Calculated properties

When a sheet of LiCrBr4 [P2/m] (3 layers) is calculated with HISS, the magnetic moment per atom is 0.50 μ_B/atom.

We ran DFT-HSE06 on FePt2Ga [I4/mmm] (remark: doubtful: the cells may be in different spin or electronic states, so their differences needn't come from the stated change) and found that its magnetic moment per atom is 0.86 μ_B/atom.

When CrRh2 (001) [I41/amd] (5.6 Å film) is calculated with DFT-PBEsol, the magnetic moment per atom is 0.68 μ_B/atom.

When CoAuAgSn2 (11-20) [P3m1] (6.5 Å film) is calculated with DFT-PBEsol (remark: doubtful), the magnetic moment per atom is 0.03 μ_B/atom.

We ran DFT-PBEsol on CoSi [Pnma] and found that its magnetic moment per atom is 0.07 μ_B/atom.

We ran HSEsol on GdPt2Si2 (100) [P4/nmm] (4.2 Å film) and found that its magnetic moment per atom is 1.42 μ_B/atom.

We ran DFT-HSE06 on MnCo4Ni4 (100) [I4/mmm] (14.8 Å film) and found that its magnetic moment per atom is 1.65 μ_B/atom.

We ran r²SCAN-L on NbVO4 [Cmcm] and found that its magnetic moment per atom is 0.33 μ_B/atom.

We ran DFT-PBEsol on InFe3Ir4O14 [R-3m] (remark: not the ground state) and found that its magnetic moment per atom is 0.48 μ_B/atom.

We ran DFT-PBEsol on RuIr4Co3 (110) [P4/mmm] (3.7 Å film) and found that its magnetic moment per atom is 0.52 μ_B/atom.

We ran DFT-HSE06 on Cs2MoOF5 [I4mm] and found that its magnetic moment per atom is 0.11 μ_B/atom.

When a (001) film of Y2Sb (about 8 Å thick, with Er for the outermost Y) is calculated with DFT (LDA), the magnetic moment per atom is 0.84 μ_B/atom.